Relaxed structures from a DFT study of Rh(CH2CHCH2)(CO)2 adsorbed on Rh(111) precovered with 9.9 H per nm²

They can include metastable forms and reference structures, such as a clean host or a free molecule. Learned potentials proposed many of the starting structures, and made any amorphous part.

A slab (C5H15O2Rh65), relaxed in rev-vdW-DF2 with the first 32 atoms held:
87
Lattice="10.7803 0 0 -5.3901 9.336 0 0 0 25" pbc="T T F"
Rh 0 1.556 6
Rh 2.695 1.556 6
Rh 5.39 1.556 6
Rh 8.085 1.556 6
Rh -1.347 3.89 6
Rh 1.347 3.89 6
Rh 4.043 3.89 6
Rh 6.738 3.89 6
Rh -2.695 6.224 6
Rh 0 6.224 6
Rh 2.695 6.224 6
Rh 5.39 6.224 6
Rh -4.043 8.558 6
Rh -1.348 8.558 6
Rh 1.348 8.558 6
Rh 4.043 8.558 6
Rh 1.347 0.778 8.2
Rh 4.043 0.778 8.2
Rh 6.738 0.778 8.2
Rh 9.433 0.778 8.2
Rh 0 3.112 8.2
Rh 2.695 3.112 8.2
Rh 5.39 3.112 8.2
Rh 8.085 3.112 8.2
Rh -1.347 5.446 8.2
Rh 1.347 5.446 8.2
Rh 4.043 5.446 8.2
Rh 6.738 5.446 8.2
Rh -2.695 7.78 8.2
Rh 0 7.78 8.2
Rh 2.695 7.78 8.2
Rh 5.39 7.78 8.2
Rh 8.087 0.001 10.367
Rh 1.345 2.336 10.367
Rh 4.037 2.332 10.369
Rh 6.737 2.337 10.363
Rh 9.427 2.333 10.375
Rh -2.698 4.681 10.387
Rh -0.004 4.67 10.366
Rh 2.691 4.668 10.376
Rh 5.389 4.671 10.362
Rh -4.044 7.004 10.386
Rh -1.359 6.997 10.373
Rh 1.341 7 10.377
Rh 4.042 7.001 10.365
Rh -5.386 9.331 10.383
Rh -2.706 9.329 10.362
Rh -0.004 9.335 10.36
Rh 2.684 1.532 12.546
Rh 5.385 6.232 12.536
Rh -1.364 8.594 12.504
Rh 0.006 1.546 12.566
Rh 5.349 1.547 12.578
Rh 8.065 1.56 12.611
Rh -1.365 3.919 12.566
Rh 1.326 3.885 12.605
Rh 4.041 3.885 12.61
Rh 6.719 3.909 12.556
Rh -0.037 6.213 12.579
Rh 2.692 6.232 12.605
Rh 1.319 8.57 12.598
Rh 4.04 8.552 12.557
Rh -2.72 6.207 12.741
Rh -4.077 8.574 12.71
H 9.422 0.79 13.539
H 8.083 3.115 13.543
H -0.001 7.776 13.531
H 6.702 0.78 13.582
H -0.002 3.115 13.559
H 2.682 3.092 13.555
H 5.362 3.096 13.569
H 1.331 5.441 13.564
H 4.038 5.45 13.567
H 2.68 7.779 13.562
C -4.413 8.549 14.643
C -2.943 5.929 14.668
Rh -2.477 7.948 14.778
O 7.561 5.165 15.519
O 5.58 8.723 15.503
H 4.214 0.704 15.669
H -0.158 7.769 15.983
C 3.302 0.297 16.119
H 2.494 1.01 16.292
C -1.108 7.453 16.425
H -1.138 6.443 16.836
C -2.034 8.427 16.857
H -2.837 8.163 17.55

A slab (C5H15O2Rh65), relaxed in rev-vdW-DF2 with the first 32 atoms held:
87
Lattice="10.7803 0 0 -5.3901 9.336 0 0 0 25" pbc="T T F"
Rh 0 1.556 6
Rh 2.695 1.556 6
Rh 5.39 1.556 6
Rh 8.085 1.556 6
Rh -1.347 3.89 6
Rh 1.347 3.89 6
Rh 4.043 3.89 6
Rh 6.738 3.89 6
Rh -2.695 6.224 6
Rh 0 6.224 6
Rh 2.695 6.224 6
Rh 5.39 6.224 6
Rh -4.043 8.558 6
Rh -1.348 8.558 6
Rh 1.348 8.558 6
Rh 4.043 8.558 6
Rh 1.347 0.778 8.2
Rh 4.043 0.778 8.2
Rh 6.738 0.778 8.2
Rh 9.433 0.778 8.2
Rh 0 3.112 8.2
Rh 2.695 3.112 8.2
Rh 5.39 3.112 8.2
Rh 8.085 3.112 8.2
Rh -1.347 5.446 8.2
Rh 1.347 5.446 8.2
Rh 4.043 5.446 8.2
Rh 6.738 5.446 8.2
Rh -2.695 7.78 8.2
Rh 0 7.78 8.2
Rh 2.695 7.78 8.2
Rh 5.39 7.78 8.2
Rh 8.082 0.003 10.361
Rh -1.349 2.336 10.365
Rh 1.354 2.332 10.37
Rh 4.045 2.334 10.364
Rh 6.741 2.334 10.37
Rh -2.694 4.682 10.389
Rh -0.004 4.672 10.365
Rh 2.698 4.668 10.377
Rh 5.391 4.666 10.361
Rh -4.037 6.998 10.372
Rh -1.349 7.003 10.386
Rh 1.345 7.002 10.365
Rh 4.047 6.998 10.375
Rh -5.379 9.328 10.372
Rh -2.689 9.33 10.363
Rh -0.007 9.33 10.38
Rh 2.692 1.535 12.549
Rh -0.012 6.227 12.54
Rh -4.041 8.588 12.522
Rh 0.022 1.544 12.567
Rh 5.367 1.547 12.568
Rh 8.085 1.562 12.61
Rh -1.35 3.906 12.565
Rh 1.332 3.884 12.607
Rh 4.048 3.882 12.601
Rh 6.736 3.917 12.567
Rh 2.675 6.232 12.606
Rh 5.404 6.207 12.573
Rh 1.337 8.556 12.553
Rh 4.048 8.567 12.595
Rh -2.689 6.208 12.747
Rh -1.32 8.568 12.711
H 6.733 0.798 13.544
H 5.35 7.759 13.519
H 9.455 0.776 13.572
H 0.014 3.092 13.566
H 2.693 3.092 13.555
H 5.381 3.115 13.56
H 8.074 3.119 13.551
H 1.34 5.443 13.571
H 4.042 5.438 13.561
H 2.701 7.78 13.565
C -2.581 5.943 14.648
C -0.941 8.562 14.605
Rh -2.945 8.021 14.786
O -0.175 8.664 15.494
H 0.216 0.121 15.562
O -2.373 5.24 15.569
H 2.381 1.31 15.911
H 5.461 7.008 16.035
C -4.364 8.958 16.103
C 2.265 0.283 16.264
C 6.351 7.566 16.334
H -2.413 9.291 17.027
H -3.802 7.097 17.097

A slab (C5H15O2Rh65), relaxed in rev-vdW-DF2 with the first 32 atoms held:
87
Lattice="10.7803 0 0 -5.3901 9.336 0 0 0 25" pbc="T T F"
Rh 0 1.556 6
Rh 2.695 1.556 6
Rh 5.39 1.556 6
Rh 8.085 1.556 6
Rh -1.347 3.89 6
Rh 1.347 3.89 6
Rh 4.043 3.89 6
Rh 6.738 3.89 6
Rh -2.695 6.224 6
Rh 0 6.224 6
Rh 2.695 6.224 6
Rh 5.39 6.224 6
Rh -4.043 8.558 6
Rh -1.348 8.558 6
Rh 1.348 8.558 6
Rh 4.043 8.558 6
Rh 1.347 0.778 8.2
Rh 4.043 0.778 8.2
Rh 6.738 0.778 8.2
Rh 9.433 0.778 8.2
Rh 0 3.112 8.2
Rh 2.695 3.112 8.2
Rh 5.39 3.112 8.2
Rh 8.085 3.112 8.2
Rh -1.347 5.446 8.2
Rh 1.347 5.446 8.2
Rh 4.043 5.446 8.2
Rh 6.738 5.446 8.2
Rh -2.695 7.78 8.2
Rh 0 7.78 8.2
Rh 2.695 7.78 8.2
Rh 5.39 7.78 8.2
Rh 0.002 0.002 10.364
Rh -1.35 2.337 10.362
Rh 1.341 2.333 10.373
Rh 4.04 2.335 10.366
Rh 6.731 2.332 10.369
Rh -2.696 4.671 10.363
Rh -0.004 4.682 10.389
Rh 2.692 4.667 10.363
Rh 5.387 4.668 10.377
Rh -4.043 7.001 10.364
Rh -1.349 7.005 10.386
Rh 1.337 6.996 10.371
Rh 4.036 6.999 10.375
Rh -2.689 9.33 10.384
Rh -0.009 9.33 10.361
Rh 2.686 9.33 10.373
Rh 5.378 1.535 12.544
Rh -2.702 6.229 12.536
Rh 1.326 8.586 12.518
Rh 2.698 1.548 12.564
Rh 8.043 1.546 12.578
Rh -0.022 1.56 12.61
Rh -1.366 3.909 12.558
Rh 1.331 3.916 12.566
Rh 4.021 3.883 12.604
Rh 6.737 3.883 12.612
Rh 2.663 6.208 12.573
Rh 5.389 6.231 12.606
Rh -4.048 8.552 12.556
Rh 4.017 8.568 12.595
Rh -0.022 6.207 12.746
Rh -1.386 8.573 12.722
H 1.334 0.791 13.537
H -0.004 3.116 13.545
H 2.726 7.757 13.522
H 9.397 0.777 13.577
H 2.693 3.114 13.561
H 5.378 3.091 13.556
H 8.06 3.097 13.571
H 4.028 5.437 13.564
H 6.731 5.447 13.569
H 5.378 7.779 13.564
C -0.184 5.935 14.644
C -1.749 8.6 14.617
Rh 0.239 7.999 14.791
O -2.505 8.735 15.51
O -0.432 5.231 15.554
H 2.531 9.325 15.58
H 5.818 1.286 15.908
H 2.549 6.873 16.064
C 1.693 8.869 16.116
C 5.877 0.256 16.266
C 1.687 7.477 16.353
H -0.245 9.305 17.026
H 1.03 7.042 17.111

A slab (C5H15O2Rh65), relaxed in rev-vdW-DF2 with the first 32 atoms held:
87
Lattice="10.7803 0 0 -5.3901 9.336 0 0 0 25" pbc="T T F"
Rh 0 1.556 6
Rh 2.695 1.556 6
Rh 5.39 1.556 6
Rh 8.085 1.556 6
Rh -1.347 3.89 6
Rh 1.347 3.89 6
Rh 4.043 3.89 6
Rh 6.738 3.89 6
Rh -2.695 6.224 6
Rh 0 6.224 6
Rh 2.695 6.224 6
Rh 5.39 6.224 6
Rh -4.043 8.558 6
Rh -1.348 8.558 6
Rh 1.348 8.558 6
Rh 4.043 8.558 6
Rh 1.347 0.778 8.2
Rh 4.043 0.778 8.2
Rh 6.738 0.778 8.2
Rh 9.433 0.778 8.2
Rh 0 3.112 8.2
Rh 2.695 3.112 8.2
Rh 5.39 3.112 8.2
Rh 8.085 3.112 8.2
Rh -1.347 5.446 8.2
Rh 1.347 5.446 8.2
Rh 4.043 5.446 8.2
Rh 6.738 5.446 8.2
Rh -2.695 7.78 8.2
Rh 0 7.78 8.2
Rh 2.695 7.78 8.2
Rh 5.39 7.78 8.2
Rh 8.087 -0.001 10.357
Rh 1.346 2.335 10.365
Rh 4.033 2.334 10.374
Rh 6.734 2.339 10.354
Rh 9.431 2.335 10.372
Rh -2.696 4.68 10.384
Rh -0.004 4.67 10.366
Rh 2.691 4.667 10.377
Rh 5.386 4.671 10.362
Rh -4.044 7.004 10.387
Rh -1.361 6.999 10.375
Rh 1.339 6.997 10.373
Rh 4.043 7 10.363
Rh -5.382 9.331 10.385
Rh -2.706 9.331 10.375
Rh -0.008 9.334 10.358
Rh 6.722 3.893 12.548
Rh 5.382 6.231 12.532
Rh -1.351 8.567 12.532
Rh 0.001 1.548 12.568
Rh 2.656 1.548 12.573
Rh 5.404 1.547 12.577
Rh 8.042 1.543 12.577
Rh -1.365 3.914 12.569
Rh 1.322 3.889 12.602
Rh 4.043 3.897 12.615
Rh -0.035 6.214 12.579
Rh 2.69 6.236 12.61
Rh 1.335 8.592 12.57
Rh 4.026 8.56 12.554
Rh -2.722 6.199 12.726
Rh -4.089 8.563 12.724
H 4.041 0.804 13.521
H 9.403 0.79 13.528
H 8.072 3.096 13.53
H 0.013 7.784 13.525
H -0.005 3.118 13.562
H 2.674 3.11 13.564
H 5.389 3.097 13.565
H 1.328 5.443 13.567
H 4.038 5.455 13.575
H 2.672 7.798 13.563
C -3.007 5.907 14.652
C -4.483 8.481 14.65
Rh -2.537 7.889 14.81
O 7.478 5.124 15.482
O 5.475 8.625 15.483
H 3.967 0.618 16
H -0.203 7.786 16.014
C 3.089 0.077 16.369
C -1.121 7.319 16.386
H 2.22 0.685 16.621
H -1.052 6.264 16.651
C -2.142 8.128 16.936
H -2.915 7.697 17.576

A slab (C5H15O2Rh65), relaxed in rev-vdW-DF2 with the first 32 atoms held:
87
Lattice="10.7803 0 0 -5.3901 9.336 0 0 0 25" pbc="T T F"
Rh 0 1.556 6
Rh 2.695 1.556 6
Rh 5.39 1.556 6
Rh 8.085 1.556 6
Rh -1.347 3.89 6
Rh 1.347 3.89 6
Rh 4.043 3.89 6
Rh 6.738 3.89 6
Rh -2.695 6.224 6
Rh 0 6.224 6
Rh 2.695 6.224 6
Rh 5.39 6.224 6
Rh -4.043 8.558 6
Rh -1.348 8.558 6
Rh 1.348 8.558 6
Rh 4.043 8.558 6
Rh 1.347 0.778 8.2
Rh 4.043 0.778 8.2
Rh 6.738 0.778 8.2
Rh 9.433 0.778 8.2
Rh 0 3.112 8.2
Rh 2.695 3.112 8.2
Rh 5.39 3.112 8.2
Rh 8.085 3.112 8.2
Rh -1.347 5.446 8.2
Rh 1.347 5.446 8.2
Rh 4.043 5.446 8.2
Rh 6.738 5.446 8.2
Rh -2.695 7.78 8.2
Rh 0 7.78 8.2
Rh 2.695 7.78 8.2
Rh 5.39 7.78 8.2
Rh 8.086 0.001 10.372
Rh 10.777 0 10.376
Rh -1.346 2.345 10.382
Rh 1.344 2.337 10.363
Rh 4.041 2.334 10.363
Rh 6.743 2.335 10.357
Rh -0.016 4.666 10.384
Rh 2.687 4.674 10.372
Rh 5.393 4.673 10.354
Rh 8.081 4.671 10.368
Rh -4.034 7 10.384
Rh -1.359 6.993 10.384
Rh 1.343 7.002 10.373
Rh 4.045 7.005 10.372
Rh -2.694 9.335 10.363
Rh -0.001 9.33 10.369
Rh 6.701 3.881 12.485
Rh -0.006 1.586 12.565
Rh 2.692 1.565 12.594
Rh 5.393 1.599 12.577
Rh 8.071 1.596 12.568
Rh 1.334 3.889 12.565
Rh 4.072 3.888 12.567
Rh -0.015 6.228 12.558
Rh 2.695 6.232 12.608
Rh 5.408 6.211 12.572
Rh -4.03 8.554 12.566
Rh -1.369 8.56 12.562
Rh 1.339 8.574 12.617
Rh 4.039 8.567 12.615
Rh -1.329 3.892 12.729
Rh -2.694 6.25 12.73
H 1.344 5.449 13.548
H 1.361 0.793 13.551
H 4.041 0.808 13.552
H 6.723 0.814 13.564
H 9.428 0.805 13.552
H 2.719 3.111 13.551
H 4.058 5.43 13.556
H -0.014 7.785 13.552
H 2.69 7.789 13.59
H 5.404 7.773 13.554
C -1.043 3.846 14.659
C -2.61 6.516 14.661
Rh 7.776 4.491 14.751
O -0.283 3.646 15.535
O -2.418 7.276 15.54
H 6.59 2.342 15.646
H 5.315 4.494 15.627
C 7.387 2.874 16.177
C 6.159 4.945 16.16
H 8.229 2.268 16.514
H 6.028 5.979 16.482
C 7.11 4.115 16.792
H 7.778 4.517 17.559
